Simulation summary

* Si vacancy with added 2 H near the interface of SiO2 on Si(001) (model 3), 3.4 Å deep in Si, measured from interface 1: HSE06 (remark: one site in one model; a nearby site is lower; a lower state of another sort isn't counted; includes a wider rearrangement of the stack; not checked against measurements) binding energy (positive if bound) relative to 2 separate atoms of interstitial H 8.3 Å into the Si (Fermi level at the VBM of Si) 3.06 eV, binding energy (positive if bound) relative to 2 separate atoms of interstitial H 8.3 Å into the Si (Fermi level at mid-gap of Si) 4.17 eV